formula; case; method; remark; net spin within the atom's Voronoi cell [electrons]
4H-silicon carbide; Mg_{Si}-Mg_{Si} pair, 4H polytype, charge +1, spin 5/2, on the hexagonal site of Si and the quasi-cubic site of Si, about Cs symmetry, nucleus: Si with 4 C at 1.84 to 1.88 Å, 3.89 Å from the atom with the most spin, mean of 2 alike; PBEsol on HSE06 geometries; not a gapped ground state in this method; 0.016
baddeleyite-type hafnium oxide; Ba_{Hf}-F_{O} pair, charge 0, spin 1/2, on the O site with 3 Hf at a mean 2.08 Å, about C1 symmetry, nucleus: Hf with 8 O at 2.04 to 2.88 Å, 2.16 Å from the atom with the most spin; PBEsol on HSE06 geometries; this charge is never the stable one; -0.005